## Co2NiGa3 [P-3m1], (11-20) surface
learned potential, on a structure that it relaxed and DFT didn't results
H adsorption energy from a machine-learned potential (structure relaxed with the same potential): -0.29 eV
energy of adsorption of CH3 from a machine-learning force field (MLFF) at the MLFF-relaxed geometry: 0.90 eV
adsorption energy difference E_ads(H) − E_ads(CH3) from MLIP relaxations: -1.19 eV

## NiPdBi2 [P-3m1], (20-21)-oriented surface
learned potential, on a structure that it relaxed and DFT didn't results
H adsorption energy from a machine-learned potential (structure relaxed with the same potential): -0.29 eV
O adsorption energy from a machine-learned potential (structure relaxed with the same potential): 1.57 eV
adsorption energy of H relative to that of O from a machine-learned potential (structures relaxed with the same potential): -1.87 eV

## NdSmNi4Si4 [P4/mmm], (001)-oriented surface
learned potential, on a structure that it relaxed and DFT didn't results
H adsorption energy from a machine-learned potential (structure relaxed with the same potential): -0.22 eV
N adsorption energy from a machine-learned potential (structure relaxed with the same potential): -1.43 eV
adsorption energy of H relative to that of N from a machine-learned potential (structures relaxed with the same potential): 1.21 eV

## Rh3Te4 [C2/m], (101)-oriented surface
PET-MAD, on a structure that it relaxed and DFT didn't results
H adsorption energy from a machine-learned potential (structure relaxed with the same potential): 0.11 eV
energy of adsorption of CO from a machine-learning force field (MLFF) at the MLFF-relaxed geometry: -1.33 eV
adsorption energy difference E_ads(H) − E_ads(CO) from MLIP relaxations: 1.44 eV

## TbCuSb2 [P4/nmm], (001) surface
learned potential, on a structure that it relaxed and DFT didn't results
H adsorption energy from a machine-learned potential (structure relaxed with the same potential): 0.13 eV
energy of adsorption of CH3 from a machine-learning force field (MLFF) at the MLFF-relaxed geometry: 0.47 eV
adsorption energy difference E_ads(H) − E_ads(CH3) from MLIP relaxations: -0.34 eV

## ErNiSi3 [Cmmm], (131)-oriented surface
learned potential, on a structure that it relaxed and DFT didn't results
H adsorption energy from a machine-learned potential (structure relaxed with the same potential): -0.30 eV
energy of adsorption of CH3 from a machine-learning force field (MLFF) at the MLFF-relaxed geometry: 0.22 eV
adsorption energy difference E_ads(H) − E_ads(CH3) from MLIP relaxations: -0.52 eV

## TiAl3-type TaGa3, (112)-oriented surface
learned potential, on a structure that it relaxed and DFT didn't results
H adsorption energy from a machine-learned potential (structure relaxed with the same potential): -0.37 eV
O adsorption energy from a machine-learned potential (structure relaxed with the same potential): -0.56 eV
adsorption energy of H relative to that of O from a machine-learned potential (structures relaxed with the same potential): 0.20 eV

## MgZrCu2Sn2 [P-4m2], (001) surface
PET-MAD, on a structure that it relaxed and DFT didn't results
H adsorption energy from a machine-learned potential (structure relaxed with the same potential): -0.85 eV

## Pd5PbP [P4/mmm], (001)-oriented surface
PET-MAD, on a structure that it relaxed and DFT didn't results
H adsorption energy from a machine-learned potential (structure relaxed with the same potential): -0.37 eV
S adsorption energy from a machine-learned potential (structure relaxed with the same potential): -0.92 eV
adsorption energy of H relative to that of S from a machine-learned potential (structures relaxed with the same potential): 0.55 eV

## PdHf2Te2 [I4/mmm], (001)-oriented surface
PET-MAD, on a structure that it relaxed and DFT didn't results
H adsorption energy from a machine-learned potential (structure relaxed with the same potential): -0.10 eV
energy of adsorption of CO from a machine-learning force field (MLFF) at the MLFF-relaxed geometry: -0.07 eV
adsorption energy difference E_ads(H) − E_ads(CO) from MLIP relaxations: -0.03 eV

## hexagonal PtPb, (10-10)-oriented surface
PET-MAD, on a structure that it relaxed and DFT didn't results
H adsorption energy from a machine-learned potential (structure relaxed with the same potential): -0.49 eV
energy of adsorption of CO from a machine-learning force field (MLFF) at the MLFF-relaxed geometry: -1.27 eV
adsorption energy difference E_ads(H) − E_ads(CO) from MLIP relaxations: 0.78 eV

## LaFeCoSi2 [I-4m2], (001)-oriented surface
learned potential, on a structure that it relaxed and DFT didn't results
H adsorption energy from a machine-learned potential (structure relaxed with the same potential): -0.28 eV
N adsorption energy from a machine-learned potential (structure relaxed with the same potential): -0.23 eV
adsorption energy of H relative to that of N from a machine-learned potential (structures relaxed with the same potential): -0.05 eV

## L21 Co2FeGe, (110)-oriented surface
PET-MAD, on a structure that it relaxed and DFT didn't results
H adsorption energy from a machine-learned potential (structure relaxed with the same potential): -0.89 eV
S adsorption energy from a machine-learned potential (structure relaxed with the same potential): -2.80 eV
adsorption energy of H relative to that of S from a machine-learned potential (structures relaxed with the same potential): 1.91 eV

## Hf3WC4 [Cmmm], (021)-oriented surface
learned potential, on a structure that it relaxed and DFT didn't results
H adsorption energy from a machine-learned potential (structure relaxed with the same potential): 0.02 eV
N adsorption energy from a machine-learned potential (structure relaxed with the same potential): 0.26 eV
adsorption energy of H relative to that of N from a machine-learned potential (structures relaxed with the same potential): -0.24 eV

## HfAs2 (hafnium diarsenide) [Pnma], (210)-oriented surface
PET-MAD, on a structure that it relaxed and DFT didn't results
H adsorption energy from a machine-learned potential (structure relaxed with the same potential): 0.01 eV

## MgPtSi [Pnma], (101)-oriented surface
learned potential, on a structure that it relaxed and DFT didn't results
H adsorption energy from a machine-learned potential (structure relaxed with the same potential): -0.13 eV
energy of adsorption of CH3 from a machine-learning force field (MLFF) at the MLFF-relaxed geometry: 0.35 eV
adsorption energy difference E_ads(H) − E_ads(CH3) from MLIP relaxations: -0.49 eV